Calculated properties

Calculations on NiRuAs₆ (C2/m, #12) with DFT-r2SCAN yield an average Bader volume per Ni atom of 12.2 Å3, an average Bader volume per Ru atom of 16.6 Å3 and an average Bader volume per As atom of 19.8 Å3.
Calculations on Cs₅PuO₆ (C2/m, #12) with r2SCAN+U yield an O 2p PDOS per atom integrated over occupied states of 4.8 and an occupied O 2p band center relative to the valence band maximum of -1.39 eV.